DFT results

Task: estimate the DFT-r2SCAN result for a random alloy of Mn3.75Zr1.25Si3 [P63/mcm].
Answer: mean magnitude of m_s(Mn) inside atomic spheres 3.11 μB, mean magnitude of m_s(Zr) inside atomic spheres 0.15 μB and mean magnitude of m_s(Si) inside atomic spheres 0.12 μB

Task: estimate the r²SCAN+U result for the (1 1 1) K₂NaFeO₃ surface [Cmme, No. 67] (terminated by KNa over O, from the bulk band edges).
Answer: E_vac − E_CBM 0.3 eV

Q: What does DFT-HSE06 give for Li in an interstitial position adjacent to a Cd dopant on a Ga site (Liᵢ–Cd(Ga)) in hexagonal GaN?
A: The pairing energy (energy cost of separating the pair) for E_F at the VBM is 0.16 eV, the pairing energy (energy cost of separating the pair) for E_F at midgap is 0.61 eV, the pairing energy (energy cost of separating the pair) for E_F at the CBM is 0.61 eV and the pairing energy (energy cost of separating the pair) for neutral pair from neutral constituents is 3.34 eV.

Q: What does DFT-r2SCAN give for the (0 2 1) TlCuHfS₃ surface [Cmcm, No. 63] (terminated by Cu over S and, on the other side, terminated by S over Hf)?
A: The γ_avg is 0.39 J/m2 and the azimuthally averaged mean surface stress (tensile > 0) is 0.1 N/m.

Task: estimate the r²SCAN with HSE06 band edges result for Nd on Pr's site in LiPrO2 [P21/c] (in the growth that favours it most).
Answer: midgap formation energy 0.04 eV

Task: estimate the DFT-r2SCAN result for the (1 0 0) Sr₂Sb₂O₅ surface [Pnma, No. 62] (terminated by O over 2 Sb, from the bulk band edges).
Answer: ionisation energy 5.2 eV

Q: What does DFT-r2SCAN give for Mo hopping between interstitial positions in diamond-cubic C (charge state 0) (remark: At the highest saddle the closed shell isn't the lowest electronic state)?
A: The migration barrier for 3D percolation is 4.21 eV.

Q: What does r²SCAN+U give for the (1 1 2) MnCrO₄ surface [Cmcm, No. 63] (terminated by O over O)?
A: The outward relaxation of surface O atoms relative to the slab center is 0.20 Å.